Computed values

Crystal, Symmetry, Case, Theory, Remark, Result
PtRu3GeSi3, P4mm, -, PBEsol+DMFT, -, largest paramagnetic-state d-shell local moment at long times 0.101 μB; maximum equal-time d-shell moment 1.428 μB; quasiparticle mass renormalization 1.079
(100) FeYSi surface, P4/nmm, 8.0 Å slab, AM05, doubtful: it includes the strain energy of another functional's geometry, γ_surf 2.00 J m⁻²
antiperovskite InSc3N, Pm-3m, "C-for-N substitution, 1/8 substitution", vdW-DF3-opt2, -, electronic DOS in a window of about ±0.4 eV centered on the Fermi energy 0.440 states/eV per atom
(110) MnTlCs2Cl6 surface, Fm-3m, 14.9 Å slab, HSE06, -, electronic DOS in a window of about ±0.2 eV centered on the Fermi energy 0.098 states/eV per atom; spin polarization around the Fermi energy 100 %; maximum spin magnetic moment on a single atom 4.292 μB
(001) Ti2FeO5 surface, Cmcm, 5.0 Å slab, PBEsol+SOC, -, calculated bandgap 0.00 eV
chalcopyrite SnZnAs2, I-42d, "Zr-for-Sn substitution, 1/8 substitution", HSE06, doubtful: it includes the strain energy of another functional's geometry, substitution energy -0.57 eV
Sr5BaO6, C2/m, -, r2SCAN, doubtful, CBM effective mass 0.51 mₑ
AlCu4Sc5, -, "(101) surface slab, thickness ≈ 13 Å, indexed as {510} in the underlying cubic cell, Ag substituted for the outermost Cu", HSE06, doubtful, work function Φ 3.59 eV
V2HfH4, I4_1/a, "Ni-for-vanadium substitution, doped with 25% nickel", r2SCAN, -, unit cell dimension c 7.833 Å; mean dopant–neighbour distance over the 4 closest atoms 1.667 Å; ΔV_atom/V_atom -2.286 %
ScAuIn5, P4/mmm, "Hg substituting for In (11-fold site), 1 in 20", HSE06, -, electronic DOS in a window of about ±0.4 eV centered on the Fermi energy 0.362 states/eV per atom
CuH3NCl, I213, "Br substituting for Cl, 1 in 8", PBEsol, -, substitution energy 0.33 eV
IrNi3Se8, P-3m1, -, rVV10, -, lowest Γ-point phonon frequency excluding acoustic modes (imaginary reported as negative) 92.52 1/cm